Calculated properties

| Crystal | System | Functional | Remark | Result |
|---|---|---|---|---|
| a free-standing (110) film of 6 cation layers cut from anatase (I41/amd) TiO2 | bare | r²SCAN on r²SCAN+rVV10 geometries | not checked against measurements; these methods wrongly put other TiO2 phases below rutile | energy relative to bulk rutile (P42/mnm) 631.7 meV per cation; total energy of the uncleaved crystal relative to that of bulk rutile (space group P42/mnm) -42.5 meV per cation |
| c-indium oxide | vanadium at the indium position, ground-state configuration in each charge state | DD-r²SCAN | the supercell may bias an open shell's anisotropy; not checked against measurements | lowest principal value of the force dipole tensor at defect charge q = 0 (positive when it dilates the crystal) -7.8 eV; second-largest principal component of the elastic dipole tensor for charge state 0 (positive if the defect expands the lattice) -7.6 eV; highest principal component of the elastic dipole tensor, P_max (charge state 0, positive for expansion of the host) -7.5 eV |
| the reaction H2* → 2 H* on Mo(110) precovered with 2.9 (CH3)3CN per nm² | 1.75 nm² cell | optB88-vdW//rev-vdW-DF2 | the same calculation in rev-vdW-DF2 missed its lab check on clean surfaces' barriers; an adsorbed state may be short-lived; it may split as it lands | reaction barrier measured from the adsorbed reactant 0.08 eV |
| uncovered (10-10) face of ruthenium | surface Ru atom (bonded to 8 Ru; level with the surface's top heavy atom; one of 8 alike) | PBEsol ΔSCF on r²SCAN+rVV10 geometries | - | binding energy Eb of the ruthenium 3d5/2 level with respect to the Fermi energy after calibration to one experimental line 279.53 eV; Ru 3d5/2 core-level shift with respect to the substrate line -0.46 eV |
| amorphous InGaZnO4 | O atom (bonded to 1 In and 2 Ga; 2.82 Å from the defect) at an O vacancy holding one H (charge +1; as H on metal; the missing O was bonded to 3 In and 1 Zn; nearest metals Zn at 2.1 Å, In at 2.1 Å, In at 2.6 Å, In at 2.8 Å and Ga at 3.0 Å) | HSE06 on r²SCAN geometries | such values missed their lab check; a learned potential made the glass; the structure isn't a minimum in HSE06 | ¹⁷O quadrupolar coupling constant C_Q 5.63 MHz |
| Y-substituted InGaZnO4 (R3m, 25% of the Zn sublattice, 3.1×10²¹ cm⁻³) | host crystal with unmixed Ga and Zn layers at its undoped r2SCAN lattice constants, regularly spaced neutral dopants, without spin-orbit effects | r2SCAN | not checked against measurements | impurity potential seen by electrons 2.69 eV from EC at a crystal momentum transfer of 1.12 Å⁻¹ (rms matrix element × V_cell) 30 eV Å³ |
| polar Pca2₁ Hf0.5Zr0.5O2 containing Mg on 6.25% of cation sites together with compensating O-site vacancies on 3.12% of O sites | zero external stress, single Hf15Zr15Mg2O62 SQS cell, concerted ferroelectric switching by O migration across the cation layers via Pbcm | r²SCAN+rVV10 | not checked against measurements | ferroelectric switching barrier 157.9 meV per formula unit; energy difference between the reversed and initial states at fixed dopant positions 18.8 meV per formula unit; Psp (half the switching charge along c) 69.5 μC/cm² |
| gaseous Ir(allyl) | name: (allyl)iridium | ωB97M-V//ωB97X-D3(BJ) | - | E(cation//cation) − E(cation//neutral) -0.09 eV; E(anion//anion) − E(anion//neutral) -0.02 eV |